First-principles data

B2 CuSc in Pm-3m
functional: LDA
K0: 109 GPa